Within DFT-r2SCAN, Li4TaNb3O12 in R3 is found to have a thermal pressure slope ∂Pth/∂T along a at room temperature of 4.5 MPa/K, a compressive thermal stress along b per unit temperature rise in a fixed cell at room temperature of 4.5 MPa/K and a temperature derivative of thermal pressure in the c direction at room temperature of 3.3 MPa/K.
yttrium orthoborate (YBO3) in Cmcm was studied in DFT-r2SCAN, where its thermal pressure slope ∂Pth/∂T along a at room temperature equals 3.5 MPa/K, its compressive thermal stress along b per unit temperature rise in a fixed cell at room temperature equals 3.4 MPa/K and its temperature derivative of thermal pressure in the c direction at room temperature equals 3.2 MPa/K.
Within DFT-r2SCAN, AlB2-type chromium diboride in P6/mmm is found to have a thermal pressure slope ∂Pth/∂T along a at room temperature of 4.0 MPa/K, a compressive thermal stress along b per unit temperature rise in a fixed cell at room temperature of 4.0 MPa/K and a temperature derivative of thermal pressure in the c direction at room temperature of 4.8 MPa/K.
Bi2OS2 in P4/nmm was studied in r2SCAN+rVV10, where its thermal pressure slope ∂Pth/∂T along a at room temperature equals 4.0 MPa/K, its compressive thermal stress along b per unit temperature rise in a fixed cell at room temperature equals 4.0 MPa/K and its temperature derivative of thermal pressure in the c direction at room temperature equals 2.3 MPa/K.
Ca2Al2O5 in Ima2 was studied in DFT-r2SCAN, where its thermal pressure slope ∂Pth/∂T along a at room temperature equals 5.8 MPa/K, its compressive thermal stress along b per unit temperature rise in a fixed cell at room temperature equals 3.5 MPa/K and its temperature derivative of thermal pressure in the c direction at room temperature equals 4.0 MPa/K.
Within DFT-r2SCAN, dicalcium stannate (Ca2SnO4) in Pbam is found to have a thermal pressure slope ∂Pth/∂T along a at room temperature of 3.9 MPa/K, a compressive thermal stress along b per unit temperature rise in a fixed cell at room temperature of 3.5 MPa/K and a temperature derivative of thermal pressure in the c direction at room temperature of 3.8 MPa/K.
Within DFT-r2SCAN, Nb3B4 in Immm is found to have a thermal pressure slope ∂Pth/∂T along a at room temperature of 3.9 MPa/K, a compressive thermal stress along b per unit temperature rise in a fixed cell at room temperature of 4.8 MPa/K and a temperature derivative of thermal pressure in the c direction at room temperature of 4.4 MPa/K.
Within DFT-r2SCAN, scheelite-type hafnium germanate is found to have a thermal pressure slope ∂Pth/∂T along a at room temperature of 3.1 MPa/K, a compressive thermal stress along b per unit temperature rise in a fixed cell at room temperature of 3.1 MPa/K and a temperature derivative of thermal pressure in the c direction at room temperature of 3.4 MPa/K.